Calculated properties

## MoW₃SSe₇ in P3m1, V_W× defect (site 3 of 3), 36 atoms per supercell, pure elements as reference
PBE+D3(BJ) results
E_form: 5.19 eV

## PtCu in P4/mmm, V_Cu× defect (next to 12 Cu), 24-atom supercell, Pt-rich conditions
r2SCAN+rVV10 results
remark: doubtful: it includes the strain energy of another functional's geometry
E_form: 1.30 eV

## BiAsO₄ in P2₁/c, V_O× defect (site 3 of 4), 24 atoms per supercell, pure elements as reference
WC results
remark: doubtful: it includes the strain energy of another functional's geometry
E_form: 1.36 eV

## Sb₂SeTe₂ in P1, V_Te× defect (site 1 of 4), 30 atoms per supercell, pure elements as reference
PET-OMAD-S+D3(BJ) (machine-learned potential) results
E_form: 1.56 eV

## LaNi2B2C in I4/mmm, neutral C vacancy, 30-atom cell, from the pure elements
DFT (PBE) results
remark: doubtful: it includes the strain energy of another functional's geometry
E_form: 0.93 eV

## ordered Ge₀.₁₂₅Si₀.₈₇₅ in R3m, Liᵢ× defect, 32-atom supercell, Si-rich conditions
DFT (PBE) results
remark: doubtful: it includes the strain energy of another functional's geometry
E_form: 0.34 eV

## hcp Li, Hᵢ× defect, 48 atoms per supercell, pure elements as reference
optB88-vdW results
remark: doubtful: it includes the strain energy of another functional's geometry
E_form: -0.72 eV

## Ni₄ZrSrP₄ in C2/m, Oᵢ× defect, 30 atoms per supercell, pure elements as reference
DFT (PBE) results
remark: doubtful: it includes the strain energy of another functional's geometry
E_form: -0.19 eV

## GeAsSe, V_Ge× defect (site 1 of 2) in a sheet, 24 atoms per supercell, pure elements as reference
DFT (PBEsol) results
E_form: 2.17 eV

## Ge₃N₄ in I4̄3d, Nᵢ× defect, 28-atom supercell, Ge-rich conditions
DFT-LDA results
remark: doubtful: it includes the strain energy of another functional's geometry
E_form: 4.12 eV

## B20 CoGe in P213, neutral Ge vacancy, 32-atom cell, Co-rich
DFT (PBE) results
E_form: 1.19 eV

## zinc-blende GaAs in F4̄3m, Hᵢ× defect, 32-atom supercell, Ga-rich conditions
DFT-LDA results
remark: doubtful: it includes the strain energy of another functional's geometry
E_form: 1.50 eV